Crystal, Space group, Case, Functional, Remark, Surface energy [J/m2]
alpha-molybdenum monoboride(100) surface, -, 6.2-Å-thick slab, GGA-PBEsol, -, 4.03
tetragonal SrCaTi2O6(100) surface, "I-42m, No. 121", 5.4-Å-thick slab, r²SCAN, -, 1.02
La3GaO, P4/mmm, "(110) surface, 8.0 Å film", r²SCAN, -, 0.66
BaAg2Sb2, P4/nmm, "(110) surface, 9.5 Å film", optB88-vdW, doubtful: it includes the strain energy of another functional's geometry, 0.66
TlCuTiTe3, P21/m, "(010) surface, 5.8 Å film", GGA-PBEsol, -, 0.48
BaZnAlSi2, I-4m2, "(100) surface, 6.7 Å film", HSEsol, doubtful: it includes the strain energy of another functional's geometry, 0.82
orthorhombic Ti2Pt3(001) surface, "Cmcm, No. 63", 9.2-Å-thick slab, PET-MAD-S 1.6 (machine-learned potential), -, 1.57
tetragonal La2Mn2O3Se2(100) surface, "I4/mmm, No. 139", 6.0-Å-thick slab, GGA-PBEsol, not the ground state, 0.94
Sc2AgGa2, P4/mbm, "(100) surface, 6.7 Å film", HSE, doubtful: it includes the strain energy of another functional's geometry, 1.58
hexagonal Nb2ZnAl3(10-10) surface, "P63/mmc, No. 194", 8.9-Å-thick slab, optB88-vdW, doubtful: it includes the strain energy of another functional's geometry, 1.89
monoclinic Fe5Co4Ge(100) surface, "C2/m, No. 12", 5.7-Å-thick slab, PET-OMat-S (machine-learned potential), -, 2.75
TiNb2Mo3, Cmm2, "(010) surface, 9.0 Å film", HSE, doubtful: it includes the strain energy of another functional's geometry, 2.70
monoclinic YAu4(100) surface, "C2/m, No. 12", 10.0-Å-thick slab, GGA-PBEsol, -, 1.45
scheelite-type potassium pertechnetate(001) surface, -, 12.6-Å-thick slab, r²SCAN, -, 0.20
tetragonal VWGe4(110) surface, "P4/mmm, No. 123", 6.9-Å-thick slab, GGA-PBEsol, -, 1.90
tetragonal rubidium calcium chloride (RbCaCl3), "P4/mbm, No. 127", "(101) surface plane, 4.4-Å-thick slab", GGA-PBEsol, -, 0.18